DFT results

Calculations on tetragonal AgAuIn2Te4 (I-42m) with PET-OMat-S+D3(BJ) (machine-learned potential) yield a volume of 33.2 Å³/atom.
With rev-vdW-DF2, we obtain for hexagonal CSe2 (P6_3/mmc) a volume of 16.2 Å³/atom.
With HSE, we obtain for orthorhombic Zr3GeP (Cmcm) a volume of 19.9 Å³/atom.
With r²SCAN, we obtain for InAlTe2 (Cm) (+3% uniaxial strain along [100]) a volume of 33.2 Å³/atom.
With r²SCAN, we obtain for MgFeF6 (R-3) a volume of 11.8 Å³/atom.
Calculations on Au3InBi (P3m1) (+2% biaxial strain in the (0001) plane) with WC yield a volume of 23.2 Å³/atom.
With MACE-MPA-0 (machine-learned potential), we obtain for tetragonal K2BaPtO4 (I-4m2) a volume of 18.4 Å³/atom.
Calculations on Ni4SiGe (Pmn21) with PET-OMat-S (machine-learned potential) yield a volume of 11.4 Å³/atom.
Calculations on monoclinic ordered K2PtTe1.5Se0.5 (Cm) ((100) biaxial strain, ε = +0.8%) with GGA-PBEsol yield a volume of 30.8 Å³/atom.
With GGA-PBEsol, we obtain for Li2MgI4 (Imma) a volume of 29.3 Å³/atom.
Calculations on tetragonal Li2MnSiSe4 (I-42m) ((001) biaxial strain, ε = +1.5%) with r²SCAN yield a volume of 23.4 Å³/atom.
With optB88-vdW, we obtain for rhombohedral NaBrF6 (R-3m) a volume of 15.2 Å³/atom.